DFT results

hexagonal close-packed elemental ruthenium / CHGNet 0.3.0 (machine-learned potential) (remark: without LO-TO splitting) / highest zone-center phonon frequency 99 cm-1
orthorhombic CoAl$_2$ (space group Cmmm) / SevenNet-l3i5 (machine-learned potential) (remark: without LO-TO splitting) / highest zone-center phonon frequency 470 cm-1
cubic Al$_3$GaN$_4$ (space group Pm-3m), at 4 GPa / PBEsol (remark: without LO-TO splitting) / highest zone-center phonon frequency 689 cm-1
rhombohedral GdYPt$_2$Pb$_2$ (space group R3m) / PET-OMat-S (machine-learned potential) (remark: without LO-TO splitting) / highest zone-center phonon frequency 133 cm-1
cubic Al$_4$PN$_3$ (space group P-43m) / PBEsol (remark: without LO-TO splitting) / highest zone-center phonon frequency 566 cm-1
trigonal ZrMo$_3$N$_4$ (space group P-3m1) / PBEsol (remark: without LO-TO splitting) / highest zone-center phonon frequency 606 cm-1
BaSr2Zr3O9 (space group P-3m1) / SevenNet-l3i5 (machine-learned potential) (remark: without LO-TO splitting) / highest zone-center phonon frequency 808 cm-1
rhombohedral MgHgPBr (space group R3m) / PET-OMat-S (machine-learned potential) (remark: without LO-TO splitting) / highest zone-center phonon frequency 351 cm-1